First-principles data

Formula  Symmetry  Case  Method  Remark  Result
CsAuHgTe2  Cmme, orthorhombic  -  PBEsol  -  hole mass (harmonic mean over directions) 0.468 m_e; shear modulus (Hill average) 4.30 GPa; Young's modulus (Hill average) 11.87 GPa; Poisson's ratio (Hill average) 0.379; longitudinal speed of sound in a polycrystal 1.747 km/s
C10H8BrN3O2  P21/m, monoclinic  -  r²SCAN+rVV10  -  hole mass (harmonic mean over directions) 4.768 m_e
C10H18Br2N4S2Sn  P-1, triclinic  -2.4% axial strain in the [010] direction  r²SCAN+rVV10  doubtful: the cells may differ in a second way, such as a distortion that only some of them made, so their differences needn't come from the stated change  hole mass (harmonic mean over directions) 3.470 m_e
AgAlSnSe4  I-4, tetragonal  -  PBEsol  -  hole mass (harmonic mean over directions) 0.268 m_e
FrAgSnCl2F4  C2  +1.6% biaxial strain in the (001) plane  PBEsol  doubtful  hole mass (harmonic mean over directions) 5.854 m_e
Mg3P2O8  Cmce, orthorhombic  fixed Mg3V2O8 cell  MS-PBEl  -  hole mass (harmonic mean over directions) 3.074 m_e
OF2  Pnma, orthorhombic  external pressure of 4 GPa  LDA  doubtful  hole mass (harmonic mean over directions) 3.449 m_e
ordered Mg0.5Cd0.5S  P3m1, trigonal  under biaxial strain of -1% in the (10-10) plane  PBEsol+D3(BJ)  -  hole mass (harmonic mean over directions) 0.507 m_e
ICl3  P-1  at 0.5 GPa  r²SCAN+rVV10  -  hole mass (harmonic mean over directions) 2.104 m_e
ScIn3S6  R-3, rhombohedral  under biaxial strain of +0.5% in the (10-10) plane  PBEsol  doubtful  hole mass (harmonic mean over directions) 0.864 m_e
Cd5HgS3Te3  Cm, monoclinic  under biaxial strain of -0.8% in the (001) plane  LAK  -  hole mass (harmonic mean over directions) 0.279 m_e
Al4GaNP4  Imm2  -  LDA  -  hole mass (harmonic mean over directions) 0.423 m_e